Formula & Case & Theory & Remark & Energy with respect to bulk rutile (P42/mnm) and gas-phase HF at 0 K [meV per cation] & E$_{bulk}$(parent crystal) − E$_{bulk}$(rutile, P42/mnm) [meV per cation] \\
\hline
freestanding (100)-oriented film of TiO$_{2}$ in the α-PbO$_{2}$ structure (Pbcn, 6 cation layers thick) & HF adsorbed on both surfaces at 1 per 27 Å² each, indexed to lattice parameters 4.5, 5.5 and 4.9 Å & one-shot HSE06 on r2SCAN+rVV10 orbitals and geometries & not checked against measurements; these methods wrongly put other TiO2 phases below rutile & 52.1 & -8.7 \\